First-principles data

Q: What does B3LYP-D4/C-PCM with no outer waters give for Co(H2O)6³⁺ (aq) (octahedral structure, 2S + 1 = 1)?
A: The bond length from Co to water is 1.911 Å.